Within r²SCAN, As-doped Si (Fd-3m, 9.2×10²⁰ cm⁻³, 1.85 at.% substitutional As) (periodically doped with neutral impurities, r2SCAN cell parameters from before doping, excluding SOC) (remark: not checked against measurements) is found to have a ratio of doped to pristine band group velocity at the Fermi level, with supercell folding corrected for of 0.98, a Bloch character of the unfolded band at the Fermi energy of 96 %, an As-projected weight of the band at E$_{F}$ of 4.7 % and a projected weight of the undoped band on the atom to be replaced, at the Fermi surface of 1.9 %.

Within LAK on r2SCAN+rVV10 geometries, As-substituted 2H-WSe$_{2}$ (P63/mmc, 1% of Se replaced, N_As = 3.2×10²⁰ cm⁻³) (bulk layered material, ordered neutral dopants, lattice constants fixed at pristine r2SCAN+rVV10 values, SOC neglected) (remark: not checked against measurements) is found to have a ratio of doped to pristine band group velocity at the Fermi level, with supercell folding corrected for of 0.96, a Bloch character of the unfolded band at the Fermi energy of 83 %, an As-projected weight of the band at E$_{F}$ of 3.0 % and a projected weight of the undoped band on the atom to be replaced, at the Fermi surface of 0.3 %.

Within HSE06 on r2SCAN+rVV10 geometries, Nb-substituted 2H-WS$_{2}$ (P63/mmc, 3.12% of W replaced, N_Nb = 5.7×10²⁰ cm⁻³) (bulk layered material, ordered neutral dopants, lattice constants fixed at pristine r2SCAN+rVV10 values, SOC neglected) (remark: not checked against measurements) is found to have a ratio of doped to pristine band group velocity at the Fermi level, with supercell folding corrected for of 1.02, a Bloch character of the unfolded band at the Fermi energy of 85 %, a Nb-projected weight of the band at E$_{F}$ of 6.0 % and a projected weight of the undoped band on the atom to be replaced, at the Fermi surface of 2.1 %.

Within HSE06 on r2SCAN+rVV10 geometries, Nb-substituted 2H-WSe$_{2}$ (P63/mmc, 12.5% of the W sublattice, 2.0×10²¹ dopants/cm³) (bulk layered material, ordered neutral dopants, lattice constants fixed at pristine r2SCAN+rVV10 values, SOC neglected) (remark: not checked against measurements) is found to have a ratio of doped to pristine band group velocity at the Fermi level, with supercell folding corrected for of 1.02, a Bloch character of the unfolded band at the Fermi energy of 89 %, a Nb-projected weight of the band at E$_{F}$ of 13 % and a projected weight of the undoped band on the atom to be replaced, at the Fermi surface of 9.4 %.

SnO$_{2}$ (tetragonal, P42/mnm) with 3.12% Ge occupancy of the Sn site (8.6×10²⁰ cm⁻³) (periodically doped with neutral impurities, r2SCAN cell parameters from before doping, excluding SOC) was studied in TASK on r2SCAN geometries (remark: not checked against measurements), where its CB group velocity divided by that of the pristine host, corrected for supercell folding and taken at the level one electron per impurity atom would reach equals 1, its Bloch character of the unfolded conduction band at the filling level for one electron per dopant atom equals 99 %, its Ge-projected weight of the conduction band at the E$_{F}$ expected for one electron per dopant equals 2.1 % and its projected weight of the undoped conduction band on the atom to be replaced, at the level one electron per dopant would reach equals 1.7 %.

Within TASK on r2SCAN geometries, S-doped GaN (P63mc, 2.78% of N sites substituted, 1.2×10²¹ cm⁻³) (periodically doped with neutral impurities, r2SCAN cell parameters from before doping, excluding SOC) (remark: not checked against measurements) is found to have a ratio of doped to pristine band group velocity at the Fermi level, with supercell folding corrected for of 0.99, a Bloch character of the unfolded band at the Fermi energy of 95 %, a S-projected weight of the band at E$_{F}$ of 0.7 % and a projected weight of the undoped band on the atom to be replaced, at the Fermi surface of 1.8 %.

3C-SiC (space group F-43m) with 1.56% of the C atoms replaced by Sn (7.6×10²⁰ cm⁻³) (periodically doped with neutral impurities, r2SCAN cell parameters from before doping, excluding SOC) was studied in TASK on r2SCAN geometries (remark: not checked against measurements), where its CB group velocity divided by that of the pristine host, corrected for supercell folding and taken at the level one electron per impurity atom would reach equals 1, its Bloch character of the unfolded conduction band at the filling level for one electron per dopant atom equals 90 %, its Sn-projected weight of the conduction band at the E$_{F}$ expected for one electron per dopant equals 2.7 % and its projected weight of the undoped conduction band on the atom to be replaced, at the level one electron per dopant would reach equals 0.4 %.

Within TASK on r2SCAN geometries, ZnO (P63mc) with Zr on 2.08% of the Zn sites (8.8×10²⁰ cm⁻³) (periodic array of neutral dopants, at the undoped r2SCAN lattice, no spin-orbit coupling) (remark: not checked against measurements) is found to have a ratio of doped to pristine band group velocity at the Fermi level, with supercell folding corrected for of 0.99, a Bloch character of the unfolded band at the Fermi energy of 97 %, a Zr-projected weight of the band at E$_{F}$ of 0.9 % and a projected weight of the undoped band on the atom to be replaced, at the Fermi surface of 0.9 %.